Simulation summary

Cr3V5 (space group R32, no. 155) by SevenNet-0 (machine-learned potential) -> compression modulus 262 GPa
Pb2CaBr2Cl4 (space group Cm, no. 8) by rVV10 -> compression modulus 20 GPa
BaCu2SiS4 (space group I-42m) by GGA-PBEsol -> compression modulus 68 GPa
CuLiSi4P6 (space group Cm, no. 8) by GGA-PBEsol -> compression modulus 86 GPa
Ru2WNbTa2 (space group Cmmm, no. 65) by GGA-PBEsol -> compression modulus 267 GPa
Mg4PtAu3Ga2 (space group C2) by PET-OMat-S (machine-learned potential) -> compression modulus 81 GPa
ZnTi2 (space group P-62m, no. 189) by HSE (remark: doubtful: it relaxed to a cell whose proportions differ from the given one's by over 8%) -> compression modulus 113 GPa
CdCaBa2C4O12 (space group Pm, no. 6) by SevenNet-l3i5+D3(BJ) (machine-learned potential) (remark: doubtful: the cell is unstable against strain in DFT) -> compression modulus 61 GPa
SnCdAg2SeS3 (space group Pm, no. 6) by GGA-PBEsol -> compression modulus 53 GPa
CsYIn2I2Br4 (space group P1) by GGA-PBEsol -> compression modulus 9 GPa
TaNb3CN (space group Imm2) by PET-OMAD-S (machine-learned potential) -> compression modulus 211 GPa
InNi2Ga (space group P4/mmm) by vdW-DF2 -> compression modulus 86 GPa